amorphous In-Ga-Zn-O (In:Ga:Zn = 3:2:1), In atom (bonded to 5 O; 2.49 Å from the defect) at interstitial H (charge -1; as a hydroxyl; nearest metals Ga at 2.3 Å, In at 2.5 Å, Ga at 2.5 Å, In at 2.6 Å and In at 2.9 Å) by r2SCAN (remark: not checked against measurements; a learned potential made the glass; metals trap two of the electrons, and in HSE06 such forms are almost never as stable as charge +1; includes a lasting rearrangement of the glass; without the cell's charged background, about 0.2 eV higher per unit of positive charge; with the core hole its sign may differ) → initial-state In 1s binding-energy shift (relative to its element's mean in the defect-free film) -0.18 eV, initial-state In 1s binding-energy shift (relative to the same atom without the defect) 0.31 eV
amorphous In-Ga-Zn-O (In:Ga:Zn = 2:3:1), In atom (bonded to 4 O; 3.83 Å from the defect) at interstitial H (charge -1; as a hydroxyl; nearest metals Ga at 2.3 Å, Zn at 2.5 Å, Zn at 2.8 Å, Ga at 2.9 Å and In at 2.9 Å) by r2SCAN (remark: not checked against measurements; a learned potential made the glass; it may ionize in a larger cell; metals trap two of the electrons, and in HSE06 such forms are almost never as stable as charge +1; without the cell's charged background, about 0.2 eV higher per unit of positive charge; with the core hole its sign may differ) → initial-state In 1s binding-energy shift (relative to its element's mean in the defect-free film) -0.24 eV, initial-state In 1s binding-energy shift (relative to the same atom without the defect) 0.03 eV
amorphous In-Zn oxide (In:Zn = 5:1), In atom (bonded to 6 O; 3.45 Å from the defect) at interstitial H (charge +1; as a hydroxyl; nearest metals In at 2.6 Å, In at 2.6 Å, In at 2.6 Å, In at 2.8 Å and In at 3.4 Å) by r2SCAN (remark: not checked against measurements; a learned potential made the glass; without the cell's charged background, about 0.2 eV higher per unit of positive charge; with the core hole its sign may differ) → initial-state In 1s binding-energy shift (relative to its element's mean in the defect-free film) 0.28 eV, initial-state In 1s binding-energy shift (relative to the same atom without the defect) 0.00 eV